Compound & Symmetry & System & Method & Remark & Result \\
\hline
PdNiGeSi & Pmn2$_1$, orthorhombic & (1 0 0) slab, thickness t = 10.0 Å & PET-OMat-S (machine-learned potential) & - & surface energy 1.2 J/m2 \\
NiAs-type RhBi & - & (10-10) slab, thickness t = 7.2 Å & SevenNet-l3i5 (machine-learned potential) & - & surface energy 0.7 J/m2 \\
Sb2Se3 & - & Ge substituting for Sb (6-fold site) in a sheet, 12.5% Ge & PW91 & doubtful & net spin moment of the cell 0.332 μB; largest spin moment on one atom 0.062 μB \\
ordered W$_{0.5}$Mo$_{0.5}$Te$_2$ & P-6m2, hexagonal & neutral interstitial lithium atom ($\mathrm{Li_{i}}$), calculated in a cell of 24 atoms & rev-vdW-DF2 & - & largest shift of a host atom 0.139 Å \\